Simulation summary

| formula | space group | case | method | remark | result |
|---|---|---|---|---|---|
| platinum (111) surface, bare before adsorption, with 1.2 × 10¹⁴ H atoms/cm² adsorbed | - | removal of one surface atom as PtH(g), periodic surface cell, 0.80 nm² in area | rev-vdW-DF2//r2SCAN+rVV10 | not checked against measurements; an upper bound; r2SCAN+rVV10's magnetism here may be an artefact | ΔE_rem (minimum over sites found, any ligands supplied by the surface) 6.18 eV |
| Cl at the Σ3 (111)[1-10] symmetric tilt grain boundary in bcc Mo | - | substituting for Mo, 5.82 solute atoms per nm² | PBEsol + Landauer transport | the same calculation in r2SCAN missed its lab check on pure metals' clean boundaries; the solute changed the boundary's structure; may not be converged | change in specific resistance relative to the clean grain boundary 0.483 fΩ m²; specific resistance 1.26 fΩ m²; average electron reflection coefficient 61.0 %; area-normalised Landauer conductance, G/A 0.4863 ×10¹⁵ S/m² |
| LuPd2Si | Pnma | r2SCAN structure, axes c < b < a | LAK | - | areal ballistic conductance for transport normal to the (111) plane 0.255 ×10¹⁵ S/m² |
| unimolecular decomposition of SiOBr2(g) to SiOBr(g) and Br(g) | - | - | ωB97M-V//ωB97X-D3(BJ) | not checked against measurements | BDE at 0 K 3.48 eV |
| amorphous Al2O3 with a surface OH density of 7.2 nm⁻² | - | surface O atom (bonded to H and 2 Al; donating an H bond to O; 2.5 Å below the adsorbate-free surface's top heavy atom) beside intact adsorbed TiF4, surface coverage 0.90 nm⁻² | r2SCAN+rVV10 | one small patch, and a learned potential made the glass; the surface is metastable, as it has a lower form; partly dissociated, with a bond stretched by over 18%; a bond of the surface opens | d(O–H) 1.00 Å; O-Al bond length (min) 1.79 Å; max. O-Al bond distance 1.80 Å; H···O hydrogen-bond length (as donor) 1.73 Å |
| hexagonal La2O3 | P-3m1 | interstitial Ag | G0W0 from r2SCAN + r2SCAN relaxation energies | a lower state may be missing; less sure for a partly filled d or f shell; r2SCAN misplaces the host's 4f levels; the host's gap may be too narrow; not converged with the cell's size; not checked against measurements | transition level ε(2+/+) measured from the VBM 0.76 eV; transition level ε(+/-) measured from the VBM 4.19 eV |
| reaction Al(N(CH3)2)2(CH3)* → Al(N(CH3)2)2* + CH3* on Al-terminated γ-TiAl(110) | - | - | harmonic transition-state theory on RPBE//rev-vdW-DF2 | the saddle has no imaginary mode on a rigid slab | log10 kf(200 °C) in s⁻¹ 5.4; log10 kf(300 °C) in s⁻¹ 6.7; log10 kf(400 °C) in s⁻¹ 7.7; log10 of the reverse rate coefficient in s⁻¹ per surface site at 300 °C, for unit coverages of the reacting species 5.9; common logarithm of the reaction probability per molecule striking the surface from the gas at 300 °C -3.9 |
| zinc blende AlN with Si on 12.5% of the cation sites and compensating vacancies on 4.17% of the cation sites | - | stress-free, one quasi-random Al40Si6N48 cell | r2SCAN meta-GGA | not checked against measurements | ΔE vs. wurtzite (B4) 50.7 meV per formula unit |
| the (43-71) twin boundary in WC-type TaN | - | - | RPBE | not checked against measurements; a lower structure may exist | work of separation of the interface 3.18 J m-2 |
| reaction Al(C2H5)(EtCp)* → Al(C2H5)* + (EtCp)* on Al/Co-terminated CoAl(110) | - | - | optB88-vdW//rev-vdW-DF2 | the same calculation in rev-vdW-DF2 missed its lab check; the program warned about an electronic state; the saddle has no imaginary mode on a rigid slab | reaction barrier measured from the adsorbed reactant 0.49 eV |
| gas-phase dissociative ionization e⁻ + RuCpCl(CO) → RuCp(CO)⁺ + Cl + 2 e⁻ | - | - | B2GP-PLYP-D3(BJ)//ωB97X-D3(BJ) | not checked against measurements | 0 K thermochemical threshold energy 10.53 eV |
| wurtzite aluminium nitride | - | C_Al, charge -2, spin 1/2, about Cs symmetry, nucleus: Al with 4 N at 1.88 to 1.95 Å, 3.15 Å from the atom with the most spin, mean of 2 alike | PBEsol on HSE06 geometries | this charge is never the stable one; the isotropic part lacks core polarization | ²⁷Al isotropic hyperfine coupling constant 51.5 MHz; ²⁷Al dipolar hyperfine coupling b (A∥ = a_iso + 2b) 2.80 MHz |
| gas-phase reaction SiH3Me + H2O → SiH3(OH) + CH4 | - | - | transition-state theory on ωB97M-V//PBE0-D3(BJ) | not checked against measurements; the barrier from the reactants' complex may be much higher | base-10 logarithm of the per-molecule reaction rate in s⁻¹ at 200 °C and p(co-reactant) = 100 Pa -17.8; base-10 logarithm of the per-molecule reaction rate in s⁻¹ at 300 °C and p(co-reactant) = 100 Pa -14.2; base-10 logarithm of the per-molecule reaction rate in s⁻¹ at 400 °C and p(co-reactant) = 100 Pa -11.6 |
| dissociation step *CH3CCH2N(CH3)CH3 → *N(CH3)2 + *CH3CCH2 on the (111) facet of NiSi terminated by both Ni and Si | - | - | RPBE//rev-vdW-DF2 | not checked against measurements | ΔEr (each adsorbed species calculated separately) -1.29 eV |
| Ni substituting for Si at the coincidence interface of Si-terminated NiSi2(111) with Ta-terminated WC-type TaN(0001) | - | substituting for Si 2.6 Å from the interface plane, one antisite atom per 0.88 nm², matched at 7:12 surface cells, rotated by 10.9°, TaN strained by -1% and -1% | r2SCAN meta-GGA | not checked against measurements; an idealized interface, with no sites tried inside the TaN | segregation energy relative to a substitutional site in bulk NiSi2 (negative = favorable segregation) 0.30 eV |
| SnF(NH2) + F⁺ + 2e⁻ channel in the electron ionization of gas-phase SnF2(NH2) | - | - | CCSD(T)//ωB97X-D3(BJ) | not checked against measurements | 0 K thermochemical threshold energy 20.23 eV |